Computed values

Crystal  Space group  Case  Theory  m*_h,cond (HSE06 bands) [m0]
WMoS4  Pmma, No. 51  carriers: holes  a thermal average over PBEsol's bands (fitted to HSE06's)  0.699
α-GeTe  -  carriers: holes  a thermal average over PBEsol's bands (fitted to HSE06's, with spin-orbit coupling)  0.180
Th3P4-type Ti3N4  I-43d  carriers: holes  a thermal average over PBEsol's bands (fitted to HSE06's, with spin-orbit coupling)  2.219
WSe2  P63/mmc, No. 194  -  a thermal average over PBEsol's bands (fitted to HSE06's, with spin-orbit coupling)  0.653
zinc-blende AlP  -  carriers: holes  a thermal average over PBEsol's bands (fitted to HSE06's, with spin-orbit coupling)  0.684
TiAuAl  F-43m, No. 216  carriers: holes  a thermal average over PBEsol's bands (fitted to HSE06's, with spin-orbit coupling)  3.014
InS  Pnnm, No. 58  -  a thermal average over PBEsol's bands (fitted to HSE06's)  0.592
TlTmS2  R-3m, No. 166  -  a thermal average over PBEsol's bands (fitted to HSE06's)  0.339
delafossite AgAlO2  R-3m, No. 166  carriers: holes  a thermal average over PBEsol's bands (fitted to HSE06's)  1.284
WMoSe4  P-6m2, No. 187  carriers: holes  a thermal average over PBEsol's bands (fitted to HSE06's, with spin-orbit coupling)  0.524
InTe  P63/mmc, No. 194  carriers: holes  a thermal average over PBEsol's bands (fitted to HSE06's, with spin-orbit coupling)  0.318
LiAl3GeSb2  Imm2, No. 44  carriers: holes  a thermal average over PBEsol's bands (fitted to HSE06's, with spin-orbit coupling)  0.299
Ge3Si  P-4m2, No. 115  -  a thermal average over PBEsol's bands (fitted to HSE06's, with spin-orbit coupling)  0.318